{"compound": "amorphous SiO2 with 4.1 OH per nm²", "system": "(cyclopentadienyl)tris(dimethylamido)hafnium adsorbed on a full inhibitor layer of (dimethylamino)dimethyl(octyl)silane (bound by SiMe2(nOct)(NMe2) + H* → SiC10H23* + C2H7N; 2.8 per nm²), 1.45 nm² cell", "method": "transition-state theory on r2SCAN+rVV10", "remark": "not checked against measurements; one patch of a glass that a learned potential made; the slab has a lower form; with estimated vibrations", "Arrhenius Ea for molecular desorption at 250 °C [eV]": 0.95, "base-10 logarithm of the Arrhenius A factor for non-dissociative desorption in s⁻¹ at 250 °C": 19.1, "log10 of the first-order rate constant for molecular desorption in s⁻¹ at 150 °C": 7.7, "log10 of the first-order rate constant for molecular desorption in s⁻¹ at 250 °C": 9.9, "log10 of the first-order rate constant for molecular desorption in s⁻¹ at 350 °C": 11.4}
{"compound": "bare Co(0001)", "system": "bis(acetylacetonato)dicarbonylruthenium adsorbed, 1.47 nm² cell", "method": "transition-state theory on rev-vdW-DF2//r2SCAN+rVV10", "remark": "this method missed its lab check on desorption; crowded by its periodic images; the adsorbed molecule has a nearly broken bond", "Arrhenius Ea for molecular desorption at 250 °C [eV]": 1.88, "log10 of the first-order rate constant for molecular desorption in s⁻¹ at 150 °C": -0.8, "log10 of the first-order rate constant for molecular desorption in s⁻¹ at 250 °C": 3.6, "log10 of the first-order rate constant for molecular desorption in s⁻¹ at 350 °C": 6.4, "log10 of the first-order rate constant for molecular desorption in s⁻¹ at 450 °C": 8.5}
{"compound": "clean TiN(100) surface", "system": "(dimethylamino)dimethyl(octyl)silane adsorbed, 1.78 nm² supercell", "method": "transition-state theory on optB88-vdW//r2SCAN+rVV10", "remark": "not checked against measurements; crowded by its periodic images", "Arrhenius Ea for molecular desorption at 250 °C [eV]": 1.85, "log10 of the first-order rate constant for molecular desorption in s⁻¹ at 150 °C": -0.5, "log10 of the first-order rate constant for molecular desorption in s⁻¹ at 250 °C": 3.7, "log10 of the first-order rate constant for molecular desorption in s⁻¹ at 350 °C": 6.6, "log10 of the first-order rate constant for molecular desorption in s⁻¹ at 450 °C": 8.6}
{"compound": "bare Cu(100)", "system": "bis(ethylcyclopentadienyl)ruthenium adsorbed on a full inhibitor layer of (dimethylamino)trimethylsilane (bound by SiMe3(NMe2) → SiC5H14N* + ½ H2; 2.0 per nm²), less one molecule per cell,, 1.01 nm² cell", "method": "transition-state theory on optB88-vdW//r2SCAN+rVV10", "remark": "not checked against measurements; crowded by its periodic images; with estimated vibrations", "Arrhenius Ea for molecular desorption at 250 °C [eV]": 1.08, "log10 of the first-order rate constant for molecular desorption in s⁻¹ at 150 °C": 5.3, "log10 of the first-order rate constant for molecular desorption in s⁻¹ at 250 °C": 7.8, "log10 of the first-order rate constant for molecular desorption in s⁻¹ at 350 °C": 9.5}
{"compound": "AlN(0001), with NH2 on three in four of the top Al atoms and NH3 on the rest, carrying the product of RuCpEt(CO)2 → Ru(C5H5)Et(CO)* + CO", "system": "H2 adsorbed, 1.00 nm² supercell", "method": "transition-state theory on optB88-vdW//r2SCAN+rVV10", "remark": "not checked against measurements; the polar slab has an unscreened field; the precursor's own reaction is doubtful", "Arrhenius Ea for molecular desorption at 250 °C [eV]": 0.04, "log10 of the first-order rate constant for molecular desorption in s⁻¹ at 150 °C": 11.8, "log10 of the first-order rate constant for molecular desorption in s⁻¹ at 250 °C": 11.9, "log10 of the first-order rate constant for molecular desorption in s⁻¹ at 350 °C": 12.0, "log10 of the first-order rate constant for molecular desorption in s⁻¹ at 450 °C": 12.0}
{"compound": "clean tungsten (110) surface", "system": "HfCl4 adsorbed on a full inhibitor layer of 1,2-ethanedithiol (bound by ethanedithiol → C2H5S2* + ½ H2; 3.4 per nm²), less one molecule per cell,, 1.48 nm² supercell", "method": "transition-state theory on r2SCAN+rVV10", "remark": "not checked against measurements; with estimated vibrations", "Arrhenius Ea for molecular desorption at 250 °C [eV]": 2.58, "base-10 logarithm of the Arrhenius A factor for non-dissociative desorption in s⁻¹ at 250 °C": 18.3, "log10 of the first-order rate constant for molecular desorption in s⁻¹ at 150 °C": -12.4, "log10 of the first-order rate constant for molecular desorption in s⁻¹ at 250 °C": -6.5, "log10 of the first-order rate constant for molecular desorption in s⁻¹ at 350 °C": -2.5}
{"compound": "a-HfO2 slab with 6.7 surface OH per nm²", "system": "trichloro(cyclopentadienyl)hafnium adsorbed on a full inhibitor layer of acetic acid (bound by AcOH + OH* → C2H3O2* + H2O; 6.7 per nm²), 1.19 nm² supercell", "method": "transition-state theory on optB88-vdW//r2SCAN+rVV10", "remark": "not checked against measurements; one patch of a glass that a learned potential made; with estimated vibrations", "Arrhenius Ea for molecular desorption at 250 °C [eV]": 1.11, "log10 of the first-order rate constant for molecular desorption in s⁻¹ at 150 °C": 6.5, "log10 of the first-order rate constant for molecular desorption in s⁻¹ at 250 °C": 9.1, "log10 of the first-order rate constant for molecular desorption in s⁻¹ at 350 °C": 10.8}
{"compound": "(110)-oriented Mo with a (2×1) superstructure of O in threefold hollows (one O per two surface Mo atoms)", "system": "MoO2Cl2 adsorbed on a full inhibitor layer of butanethiol (bound by BuSH → C4H9S* + ½ H2; 5.0 per nm²), less one molecule per cell,, 1.82 nm² supercell", "method": "transition-state theory on r2SCAN+rVV10", "remark": "not checked against measurements; the reference layer relaxed to a lower form; with estimated vibrations", "Arrhenius Ea for molecular desorption at 400 °C [eV]": 0.53, "base-10 logarithm of the Arrhenius A factor for non-dissociative desorption in s⁻¹ at 400 °C": 16.4, "log10 of the first-order rate constant for molecular desorption in s⁻¹ at 250 °C": 11.3, "log10 of the first-order rate constant for molecular desorption in s⁻¹ at 400 °C": 12.5, "log10 of the first-order rate constant for molecular desorption in s⁻¹ at 550 °C": 13.2}
{"compound": "wurtzite-structure (B4) CoO(0001) with 5.7 bridging OH per nm², standing in for the native oxide of cobalt", "system": "tetrakis(dimethylamido)hafnium adsorbed on a full inhibitor layer of 3-hexyne (bound by hexyne + H* → C6H11*; 2.8 per nm²), less one molecule per cell,, 1.40 nm² supercell", "method": "transition-state theory on HSE06-D3(BJ)//r2SCAN+rVV10", "remark": "not checked against measurements; it binds more strongly between the inhibitors; rates may be too high at low temperature; with estimated vibrations", "Arrhenius Ea for molecular desorption at 250 °C [eV]": 0.83, "log10 of the first-order rate constant for molecular desorption in s⁻¹ at 150 °C": 9.1, "log10 of the first-order rate constant for molecular desorption in s⁻¹ at 250 °C": 11.1, "log10 of the first-order rate constant for molecular desorption in s⁻¹ at 350 °C": 12.3}
{"compound": "clean ruthenium (10-10) surface", "system": "HfCl4 adsorbed on a full inhibitor layer of (dimethylamino)trimethylsilane (bound by SiMe3(NMe2) → SiC5H14N* + ½ H2; 2.2 per nm²), 0.92 nm² supercell", "method": "transition-state theory on rev-vdW-DF2//r2SCAN+rVV10", "remark": "not checked against measurements; it binds more strongly between the inhibitors; its electronic state is in doubt; r2SCAN+rVV10's magnetism here may be an artefact; with estimated vibrations", "Arrhenius Ea for molecular desorption at 250 °C [eV]": 0.65, "log10 of the first-order rate constant for molecular desorption in s⁻¹ at 150 °C": 10.1, "log10 of the first-order rate constant for molecular desorption in s⁻¹ at 250 °C": 11.6, "log10 of the first-order rate constant for molecular desorption in s⁻¹ at 350 °C": 12.6}
{"compound": "bare Ta(110)", "system": "bis(ethylcyclopentadienyl)ruthenium adsorbed on a full inhibitor layer of aniline (bound by aniline → C6H6N* + ½ H2; 2.4 per nm²), less one molecule per cell,, 1.23 nm² cell", "method": "transition-state theory on rev-vdW-DF2//r2SCAN+rVV10", "remark": "not checked against measurements; with estimated vibrations", "Arrhenius Ea for molecular desorption at 250 °C [eV]": 2.17, "log10 of the first-order rate constant for molecular desorption in s⁻¹ at 150 °C": -7.9, "log10 of the first-order rate constant for molecular desorption in s⁻¹ at 250 °C": -2.9, "log10 of the first-order rate constant for molecular desorption in s⁻¹ at 350 °C": 0.4}
{"compound": "amorphous Si3N4 with 4.3 NH2 and 4.3 NH per nm²", "system": "MoCl5 adsorbed on a full inhibitor layer of phenol (bound by phenol → C6H5O* + H*; 1.7 per nm²), 1.16 nm² cell", "method": "transition-state theory on r2SCAN+rVV10", "remark": "not checked against measurements; one patch of a glass that a learned potential made; the slab has a lower form; with estimated vibrations", "Arrhenius Ea for molecular desorption at 400 °C [eV]": 1.56, "base-10 logarithm of the Arrhenius A factor for non-dissociative desorption in s⁻¹ at 400 °C": 19.2, "log10 of the first-order rate constant for molecular desorption in s⁻¹ at 250 °C": 4.2, "log10 of the first-order rate constant for molecular desorption in s⁻¹ at 400 °C": 7.5, "log10 of the first-order rate constant for molecular desorption in s⁻¹ at 550 °C": 9.7}
{"compound": "GaN(0001) surface terminated by OH on three quarters of the top Ga and by H2O on the remaining quarter", "system": "HfCl4 adsorbed, 1.05 nm² supercell", "method": "transition-state theory on HSE06-D3(BJ)//r2SCAN+rVV10", "remark": "not checked against measurements; includes a surface proton's move; the polar slab has an unscreened field; the slab has a lower form", "Arrhenius Ea for molecular desorption at 250 °C [eV]": 2.19, "log10 of the first-order rate constant for molecular desorption in s⁻¹ at 150 °C": -7.2, "log10 of the first-order rate constant for molecular desorption in s⁻¹ at 250 °C": -2.2, "log10 of the first-order rate constant for molecular desorption in s⁻¹ at 350 °C": 1.2, "log10 of the first-order rate constant for molecular desorption in s⁻¹ at 450 °C": 3.6}
{"compound": "a-Al2O3 slab with 7.2 surface OH per nm²", "system": "bis(2,4-dimethylpentadienyl)ruthenium adsorbed, 2.22 nm² supercell", "method": "transition-state theory on rev-vdW-DF2//r2SCAN+rVV10", "remark": "not checked against measurements; one patch of a glass that a learned potential made; the slab has a lower form", "Arrhenius Ea for molecular desorption at 250 °C [eV]": 0.88, "log10 of the first-order rate constant for molecular desorption in s⁻¹ at 150 °C": 7.3, "log10 of the first-order rate constant for molecular desorption in s⁻¹ at 250 °C": 9.3, "log10 of the first-order rate constant for molecular desorption in s⁻¹ at 350 °C": 10.7, "log10 of the first-order rate constant for molecular desorption in s⁻¹ at 450 °C": 11.6}
{"compound": "amorphous MoO3 with 4.1 OH per nm² (a model of molybdenum's native oxide)", "system": "bis(ethylcyclopentadienyl)ruthenium adsorbed on a full inhibitor layer of (dimethylamino)trimethylsilane (bound by SiMe3(NMe2) + H* → SiC3H9* + C2H7N; 2.7 per nm²), less one molecule per cell,, 1.46 nm² cell", "method": "transition-state theory on optB88-vdW//r2SCAN+rVV10", "remark": "not checked against measurements; one patch of a glass that a learned potential made; with estimated vibrations", "Arrhenius Ea for molecular desorption at 250 °C [eV]": 1.40, "log10 of the first-order rate constant for molecular desorption in s⁻¹ at 150 °C": 1.5, "log10 of the first-order rate constant for molecular desorption in s⁻¹ at 250 °C": 4.7, "log10 of the first-order rate constant for molecular desorption in s⁻¹ at 350 °C": 6.9}
{"compound": "hydroxylated monoclinic ZrO2(-111), with 4.5 bridging OH per nm², carrying the product of Ru(chd)(CO)3 → Ru(chd)(CO)2* + CO", "system": "H2 adsorbed, 1.33 nm² supercell", "method": "transition-state theory on optB88-vdW//r2SCAN+rVV10", "remark": "not checked against measurements", "Arrhenius Ea for molecular desorption at 250 °C [eV]": 0.04, "log10 of the first-order rate constant for molecular desorption in s⁻¹ at 150 °C": 12.7, "log10 of the first-order rate constant for molecular desorption in s⁻¹ at 250 °C": 12.8, "log10 of the first-order rate constant for molecular desorption in s⁻¹ at 350 °C": 12.8, "log10 of the first-order rate constant for molecular desorption in s⁻¹ at 450 °C": 12.9}
{"compound": "clean RuO2(110) surface", "system": "tetrakis(dimethylamido)hafnium adsorbed, 1.18 nm² supercell", "method": "transition-state theory on r2SCAN+rVV10", "remark": "r2SCAN+rVV10's magnetism here may be an artefact", "Arrhenius Ea for molecular desorption at 250 °C [eV]": 4.65, "base-10 logarithm of the Arrhenius A factor for non-dissociative desorption in s⁻¹ at 250 °C": 24.2, "log10 of the first-order rate constant for molecular desorption in s⁻¹ at 150 °C": -31.1, "log10 of the first-order rate constant for molecular desorption in s⁻¹ at 250 °C": -20.5, "log10 of the first-order rate constant for molecular desorption in s⁻¹ at 350 °C": -13.4, "log10 of the first-order rate constant for molecular desorption in s⁻¹ at 450 °C": -8.2}
{"compound": "bare Pt(111)", "system": "H2O adsorbed on a full inhibitor layer of trimethoxy(propyl)silane (bound by Si(nPr)(OMe)3 → SiC6H15O3* + ½ H2; 1.8 per nm²), 1.67 nm² cell", "method": "transition-state theory on rev-vdW-DF2//r2SCAN+rVV10", "remark": "r2SCAN+rVV10 missed its lab check on layers' densities and losses", "Arrhenius Ea for molecular desorption at 250 °C [eV]": 0.36, "log10 of the first-order rate constant for molecular desorption in s⁻¹ at 150 °C": 11.4, "log10 of the first-order rate constant for molecular desorption in s⁻¹ at 250 °C": 12.2, "log10 of the first-order rate constant for molecular desorption in s⁻¹ at 350 °C": 12.7, "log10 of the first-order rate constant for molecular desorption in s⁻¹ at 450 °C": 13.1}
{"compound": "bare cubic TaN(100), distorted", "system": "(dimethylamino)trimethylsilane adsorbed, 1.54 nm² supercell", "method": "transition-state theory on rev-vdW-DF2//r2SCAN+rVV10", "remark": "not checked against measurements; a structure isn't fully relaxed; its electronic state is in doubt; the ideal slab's distortion is peculiar to this cell", "Arrhenius Ea for molecular desorption at 250 °C [eV]": 1.01, "log10 of the first-order rate constant for molecular desorption in s⁻¹ at 150 °C": 7.9, "log10 of the first-order rate constant for molecular desorption in s⁻¹ at 250 °C": 10.2, "log10 of the first-order rate constant for molecular desorption in s⁻¹ at 350 °C": 11.7, "log10 of the first-order rate constant for molecular desorption in s⁻¹ at 450 °C": 12.8}